Computed values

With PBEsol, we obtain for Ca8SnGeP2 (I4/mmm) (at 2 GPa) a lowest zone-center optical phonon frequency (negative if imaginary) of 85.07 cm^-1. Calculations on Hf2WN (Immm) with HSE06 yield a lowest zone-center optical phonon frequency (negative if imaginary) of 105.7 cm^-1. Calculations on YCoAl2 (Cmcm) (+1.5% uniaxial strain along [100]) with HSE06 yield a lowest zone-center optical phonon frequency (negative if imaginary) of 114.5 cm^-1. With r²SCAN, we obtain for cesium tin iodide (I4/mcm) a lowest zone-center optical phonon frequency (negative if imaginary) of -28.35 cm^-1. With r2SCAN+rVV10, we obtain for SnSTe (C2/m) a lowest zone-center optical phonon frequency (negative if imaginary) of 60.45 cm^-1. Measurements on PbZrO3 (Pbam) at ambient pressure find an electronic permittivity of 4.8 and a refractive index of 2.18 (at 589 nm, middle principal value). Calculations on PbZrO3 (P21/m) (at 16 GPa) with PBEsol yield a lowest zone-center optical phonon frequency (negative if imaginary) of 65.32 cm^-1, a ⟨ε_∞⟩ of 6.851 and a long-wavelength refractive index n_∞ averaged over polarisation directions of 2.618. With PET-OMAD-S (machine-learned potential), we obtain for YBS3 (C2/m) a lowest zone-center optical phonon frequency (negative if imaginary) of 108.0 cm^-1. With PET-MAD-S 1.6 (machine-learned potential), we obtain for BaCaAg2As2 (P-3m1) ((11-20) plane strained biaxially by +2%, remaining dimensions unchanged) a lowest zone-center optical phonon frequency (negative if imaginary) of 57.00 cm^-1. Calculations on Ag2InGaSe2Te2 (C2) with HSE06 yield a lowest zone-center optical phonon frequency (negative if imaginary) of 27.54 cm^-1. With PET-OMat-S+D3(BJ) (machine-learned potential), we obtain for AuSeCl (P-1) a lowest zone-center optical phonon frequency (negative if imaginary) of 48.31 cm^-1. Calculations on fluorine (R-3m) (at 1 GPa) with LDA yield a lowest zone-center optical phonon frequency (negative if imaginary) of 32.44 cm^-1. Calculations on I2Br (C2) (uniaxially strained by +3% along [010], zero transverse strain) with HSE06+D3 (remark: doubtful: it relaxed to a cell whose proportions differ from the given one's by over 8%) yield a lowest zone-center optical phonon frequency (negative if imaginary) of 18.10 cm^-1.